DFT results

According to r2SCAN+D3(BJ), a neutral Se vacancy defect (Vac(Se)) (site 1 of 3) in ZrHf₄Se₁₀ (C2/m, no. 12) (supercell size: 45 atoms, reference: pure elements) (remark: doubtful) has a defect formation energy of 3.6 eV. According to MACE-MPA-0+D3(BJ) (machine-learned potential), chalcopyrite GaCuTe₂ has a volume of 27 Å³ per atom. According to r2SCAN+rVV10, Bi₂In₆Au (P2/m, no. 10) (remark: doubtful: it includes the strain energy of another functional's geometry) has an energy of formation of 0.0 eV per atom. According to HSE06 hybrid DFT, a (110)-oriented BiTl₅Se₄ surface (C2/m, no. 12) (8.3 Å thick film) has a surface energy of 0.2 J/m². According to HSE06 hybrid DFT, Hg substituting for Ga in GaAl3PAs3 (Pmm2) (1 in 4) (remark: doubtful: it includes the strain energy of another functional's geometry) has a substitution energy of 2.2 eV. At the MACE-MPA-0 (machine-learned potential) level, IrFeTiHf (F4̄3m, no. 216) shows a bulk modulus of 173 GPa. According to r2SCAN meta-GGA, an Ir-for-Au substitution (Ir(Au)) in β-AuTi₃ (Pm3̄n, no. 223) (1 out of 8) has a substitution energy of -0.9 eV. At the MACE-MPA-0 (machine-learned potential) level, Sc substituting for Ta (3-fold site) in Ta3AlC2 (P63/mmc) (1 in 24) shows a substitution energy of -0.2 eV. According to BLYP, a (010)-oriented K₂N₂F surface (C2/m, no. 12) (5.7 Å thick film) has a surface energy of 0.3 J/m². At the HSE06 hybrid DFT level, a (100)-oriented CoNbP surface (Pnma, no. 62) (12.1 Å thick film) (remark: doubtful: it includes the strain energy of another functional's geometry) shows a surface energy of 2.9 J/m². At the PBE0 level, Ag₆SiSO₈ (I4₁/amd, no. 141) shows a calculated gap between filled and empty levels of 1.717 eV. According to r2SCAN meta-GGA, a N-for-O substitution (N(O)) (next to 3 Mg and 1 Ti) in inverse spinel TiMg₂O₄ (Imma, no. 74) (1 out of 16) (remark: doubtful: it includes the strain energy of another functional's geometry) has a substitution energy of 5.8 eV.